Calculated properties

Task: estimate the DFT-PBE result for Ti3Fe5 [Im-3m].
Answer: near-Fermi-level density of states (DOS, window half-width ≈ 0.4 eV) 0.676 states/eV per atom, spin polarization P close to the Fermi level 21.28 % and highest spin moment of any atom 2.411 μB

Q: What does DFT-r2SCAN give for S_{N} in δ-HfN (on 1 of 16 sublattice sites) (remark: doubtful: it includes the strain energy of another functional's geometry)?
A: The energy of substitution is 3.18 eV.